| formula | space group | theory | remark | enthalpy of formation [eV per atom] |
|---|---|---|---|---|
| TaMoIr2Si2 | Pmc21 | RPBE | doubtful: it includes the strain energy of another functional's geometry | -0.62 |